Simulation summary

We ran HSE06 (partly with r2SCAN force constants) + T-matrix and Boltzmann transport on C substituting for N in wurtzite AlN in #186 (defects of charge -1, no scattering by free electrons or holes, mean over crystal directions) (remark: the same calculation in r2SCAN missed its lab check on dopants that give free carriers; the defect's scattering is probably a little low; the change in the bonds probably reaches beyond the atoms calculated) and found that its threshold defect concentration (lowering the lattice thermal conductivity at 300 K by 10%) is 7.9e+19 cm⁻³.
We ran DFT-PBEsol on the band of the antisymmetric Si-C stretch of CH3 bonded to Si (mixed with the rock of CH3 bonded to Si; skeletal bend at Si bonded to two C, Cl and N; one mode per cell) at the reacting site after the step N-H* + SiMe3Cl → N-SiMe2Cl* + CH4 on β-Si<sub>3</sub>N<sub>4</sub>(0001) (NH<sub>2</sub>: 6.0 nm⁻², NH: 6.0 nm⁻²) (cell area 1.5 nm²) (remark: not checked against measurements; the product may have lower forms) and found that its infrared intensity (per cell, field normal to the surface) is 4.3 km/mol.